DFT results

surface reaction HCHO(ads) → HCO(ads) + H(ads) on Ru(0001) precovered with 1.9 ethylcyclopentadienyl groups per nm², in-plane cell area 1.59 nm² by RPBE//rev-vdW-DF2 (remark: an adsorbed state may be short-lived) → reverse activation barrier from the separately adsorbed products 0.32 eV
the reaction Si2H6* → 2 SiH3* on Mo(110) precovered with 1.7 (CH3)3CN per nm², 1.75 nm² cell by optB88-vdW//rev-vdW-DF2 (remark: the same calculation in rev-vdW-DF2 missed its lab check on clean surfaces' barriers; an adsorbed state may be short-lived; the path may rise further; only an estimate, as no saddle converged; further bonds break past the saddle) → reverse activation barrier from the separately adsorbed products 4.28 eV
SiH2I2* → SiH2I* + I* on tetragonal WSi2(112), Si-terminated, 4.8 CH3 nm⁻² precoverage, in-plane cell area 1.24 nm² by RPBE//rev-vdW-DF2 (remark: the surface itself rearranges; the barrier may be too high, as the path starts above the reactants' lowest state; the layer rearranges into a higher form than its reference, and a lower one may exist) → reverse activation barrier from the separately adsorbed products 0.84 eV
the reaction Si3H8* + I* → SiH3SiH2SiH2* + HI* on Si-terminated Mo3Si(110) precovered with 5.9 I per nm², 1.35 nm² cell by optB88-vdW//rev-vdW-DF2 (remark: the same calculation in rev-vdW-DF2 missed its lab check on clean surfaces' barriers; the layer rearranges into a higher form than its reference, and a lower one may exist) → reverse activation barrier from the separately adsorbed products 1.53 eV